DFT results

vdW-DF predicts that W3Mo5 (No. 25) has an electronic DOS in a window of about ±0.4 eV centered on the Fermi energy of 0.622 states/eV per atom.

SCAN predicts that Au_{Mg}[0] in Mg3AuN (No. 221) (simulation box of 40 atoms) has an electronic DOS in a window of about ±0.4 eV centered on the Fermi energy of 0.303 states/eV per atom.